With rSCAN, we obtain for ε-Fe2N-type W$_2$C a reflectance R at λ = 589 nm of 51.26 %, a RI at 589 nm of 3.376, a 589 nm extinction coefficient of 2.926, a RI at 193 nm of 2.205 and a 193 nm extinction coefficient of 2.249. Calculations on 9R perovskite BaSiO$_3$ (-1.5% equibiaxial strain in (0001)) with CHGNet 0.3.0 (machine-learned potential) yield a volume of 12.0 Å³/atom.